Computed values

compound, space group, system, theory, remark, result
PbMgCs2Cl6, "Fm-3m, cubic", -, HSE06 hybrid DFT, -, "calculated direct gap E_g,dir 5.094 eV"
Ti5ZrO2, "Imm2, orthorhombic", -, SevenNet-l3i5 (machine-learned potential), "doubtful: the cells may differ in a second way, such as a distortion that only some of them made, so their differences needn't come from the stated change", formation energy from the elements -1.35 eV per atom
V2Pd, Fmmm, -, DFT-LDA, -, D(E) averaged from about 0.2 eV below to about 0.2 eV above E_F 1.022 states/eV per atom; mean Fermi velocity ⟨v_F⟩ 3.144 10⁵ m/s
Zn2OS, I-42d, -, DFT (PBEsol), -, bulk modulus B_0 108 GPa
Ti4IrPd, P4/mmm, -, DFT (PBEsol), -, calculated band gap 0.00 eV
CuAu2, "C2/m, monoclinic", -, SevenNet-0 (machine-learned potential), -, cell volume per atom 16.1 Å³/atom
CoPdSi4, R-3m, -, DFT (PBEsol), -, softest optical mode frequency at q = 0 (negative if unstable) 87.13 1/cm; phonon-limited basal-plane resistivity at 300 K 10.87 uOhm cm; e-ph resistivity at 300 K (I ∥ c) 15.72 uOhm cm; electron-phonon coupling constant λ 0.268; electronic MFP λ_e (T = 300 K) 15.40 nm
Bi2Ba6SbBr3, "C2/m, monoclinic", -, DFT (PBEsol), doubtful, CBM effective mass 0.37 m0
TiCaF6, "Fm-3m, cubic", -, r2SCAN+rVV10+SOC, -, calculated band gap 5.38 eV
SrZnSi, I41md, -, PET-MAD-S 1.6 (machine-learned potential), without LO-TO splitting, maximum zone-center phonon frequency (no LO-TO splitting) 287 1/cm
Ga2TeS, "P-3m1, trigonal", +4.5% [1-100]/[0001] shear strain, r2SCAN+D3(BJ), without LO-TO splitting, maximum zone-center phonon frequency (no LO-TO splitting) 313 1/cm
ZnCu2SiSe2Te2, "Fmm2, orthorhombic", -, DFT (PBEsol), -, Hill-averaged shear modulus G_H 27.63 GPa; E_Hill 72.59 GPa; maximum phonon frequency at Γ (simulation cell) 367.0 1/cm; ν_VRH 0.313; longitudinal sound speed in the polycrystalline material 4.244 km/s; aggregate shear-wave velocity V_S 2.212 km/s
Co2N, "Pnnm, orthorhombic", +1.8% [010]/[100] shear strain, PET-OMat-S (machine-learned potential), -, strain energy E_s 1.515 meV/atom; shear stress σ_s 2.929 GPa
WMo3O12, "P1, triclinic", -1.5% biaxial strain parallel to (001), HSE06 hybrid DFT, -, calculated band gap 2.90 eV
MgSiO3, "R-3, rhombohedral", at the lattice parameters of MgGeO3, DFT (PBEsol), -, nearest-neighbor distance averaged over all atoms 1.881 Å; average distance from the Si site to its 6 nearest neighbors 1.854 Å
Mn2Fe2Ni, I4mm, -, DFT (PBEsol), doubtful, net magnetic moment μ 0.85 Bohr magnetons per atom
AlYGe, "Cmcm, orthorhombic", -, AM05, -, D(E) averaged from about 0.2 eV below to about 0.2 eV above E_F 0.294 states/eV per atom
stannite HgCu2GeS4, "I-42m, tetragonal", -0.5% biaxial strain parallel to (110), r2SCAN meta-GGA, -, out-of-plane strain normal to (110) 0.402 %
ZrTiMo2S8, Cm, -, DFT-LDA, doubtful: it includes the strain energy of another functional's geometry, formation energy from the elements -1.16 eV per atom
anti-ThCr2Si2-type BiGd2O2, -, "biaxially strained by +2% in the (001) plane, cell otherwise fixed", DFT (PBEsol), without LO-TO splitting, maximum zone-center phonon frequency (no LO-TO splitting) 478 1/cm
CdZnLi2Rb2Se4, "C222, orthorhombic", -, DD-PBE0, -, calculated band gap 3.13 eV
AlGaScN3, "Imm2, orthorhombic", +1.5% [010] uniaxial strain, revPBE0, -, "calculated direct gap E_g,dir 4.157 eV"
InCuSb, "P3m1, trigonal", -, OFR2, -, D(E) averaged from about 0.2 eV below to about 0.2 eV above E_F 0.415 states/eV per atom; mean Fermi velocity ⟨v_F⟩ 10.53 10⁵ m/s
Pb3Sn2S2Se3, R3m, -, DFT-LDA, doubtful: it includes the strain energy of another functional's geometry, formation energy from the elements -0.50 eV per atom